First-principles data

With scalar-relativistic LDA, we obtain for an isolated pair of neutral Pt atoms (lowest electronic state found, relative to the separate atoms) (remark: not checked against measurements; lacks spin-orbit coupling, which matters here) a pair potential V(r) at r = 2 Å of -3.299 eV and a pair potential V(r) at r = 2.2 Å of -4.697 eV. Calculations on an O atom (neighbours Ga at 1.82 Å (which has 4 O), Zn at 1.97 Å (3 O), In at 2.09 Å (5 O); 2.41 Å from the defect) at an O vacancy (charge 0; the missing O was bonded to 1 In, 1 Ga and 1 Zn; nearest metals Zn at 1.7 Å, Ga at 1.7 Å, In at 2.5 Å, Ga at 2.6 Å and In at 2.9 Å) in amorphous-phase InGaZnO4 with HSE06 ΔSCF on r2SCAN geometries (remark: not checked against measurements; a learned potential made the glass; includes a lasting rearrangement of the glass) yield a ΔE_B(O 1s) with respect to the pristine-film O average of 0.02 eV. Calculations on Ca/Ti co-substituted wurtzite AlN with cation-site fractions of 4.17% Ca and 4.17% Ti (zero external stress, single Al44Ca2Ti2N48 SQS cell, concerted ferroelectric switching via layered hexagonal geometry) with DFT (r2SCAN) (remark: the same calculation in r2SCAN+rVV10 missed its lab check; real films switch at far lower fields) yield a forward intrinsic coercive field (maximum-slope estimate from the switching path) of 28.6 MV/cm and a homogeneous-switching coercive field from the path's steepest slope, backward of 28.6 MV/cm. Calculations on Y adsorbed on free-standing single-layer 2H-MoTe2 with rev-vdW-DF2 (remark: not checked against measurements) yield a binding energy of the free neutral atom to the sheet (positive if bound) of 1.90 eV. Calculations on Sn substituting for Zr at the I2 intrinsic stacking fault on (0001) in Zr in P63/mmc with RPBE on r2SCAN geometries (remark: not checked against measurements) yield an E_seg at the site nearest the fault plane, negative for binding of -0.308 eV. With HSE06 on r2SCAN geometries, we obtain for a Ga atom (bonded to 4 O; 3.49 Å from the defect) at an O vacancy holding one H (charge -1; as H on metal; the missing O was bonded to 3 Ga; nearest metals Ga at 1.6 Å, Ga at 1.8 Å, Ga at 2.1 Å, Ga at 3.4 Å and Ga at 3.4 Å) in amorphous Ga-Zn-O with Ga:Zn = 5:1 (remark: such values missed their lab check; a learned potential made the glass; metals trap two of the electrons, and in HSE06 such forms are almost never as stable as charge +1) a nuclear quadrupole coupling constant C_Q of ⁷¹Ga of 21.7 MHz. With r2SCAN+rVV10, we obtain for the initially clean (0001) facet of α-phase Al2O3 with HBr adsorbed to a surface density of 5.1 × 10¹⁴ molecules/cm² (lateral cell area of 1.37 nm²) a mean net atomic charge (Bader) of added Br with 1 Al neighbors of -0.79 e and a mean length of the Br-Al bonds formed by added Br with Al coordination number 1 of 2.248 Å. Calculations on Ti-doped monoclinic ZrO2 (P21/c) with 12.5% of cation sites substituted (0 GPa, Zr28Ti4O64 quasirandom supercell, single configuration) with DFT (r2SCAN) (remark: not checked against measurements) yield an energy above the polar orthorhombic phase (Pca2_1) of -51.9 meV per formula unit. With HSE06 on r2SCAN geometries, we obtain for an O atom (neighbours Ga at 1.85 Å (which has 4 O), Zn at 1.95 Å (4 O), In at 2.09 Å (4 O); 3.35 Å from the defect) at an O vacancy (charge 0; the missing O was bonded to 1 In, 2 Ga and 1 Zn; nearest metals Ga at 1.6 Å, In at 1.6 Å, Zn at 1.9 Å, Ga at 3.2 Å and Ga at 3.2 Å) in amorphous oxide with a metal composition of In:Ga:Zn = 1:2:1 (remark: such values missed their lab check; a learned potential made the glass; includes a lasting rearrangement of the glass) an electric quadrupole coupling constant C_Q of the O-17 nucleus of 5.33 MHz and an EFG asymmetry parameter η of 0.49. With r2SCAN-D4/SMD//B3LYP-D4, we obtain for the aqueous GeHF2-SiH3 + HF2⁻ reaction (Ge–Si cleavage, SiGe cluster model) (microsolvated by 3 extra waters, 1 mol/L etchant, associative route) (remark: this method missed its lab check; the change with temperature is unreliable; B3LYP-D4 and ωB97M-V disagree, so the saddle may be misplaced; ωB97M-V's barriers for Ge and SiGe are far above those from measured etch rates) a log10(k_Eyring/s⁻¹) per bond at 80 °C with 1 mol/L etchant of -7.9. With PBE0-D3(BJ)//ωB97X-D3(BJ), we obtain for the gas-phase dissociative ionization e⁻ + MoH(CO)5 → Mo(CO)5⁺ + H + 2 e⁻ (remark: not checked against measurements) a thermodynamic threshold (T = 0 K) of 9.79 eV. Calculations on the gas-phase reaction Si(nBu)F3 → SiHF3 + C4H8 (C4H8: 1-butene) with PBE0-D3(BJ) yield an absolute value of the TS imaginary frequency of 503 cm⁻¹, a d_TS(C-H), breaking bond of 1.873 Å, a d_TS(Si-C), breaking bond of 2.083 Å and a R_TS(Si-H) for bond formation of 1.557 Å.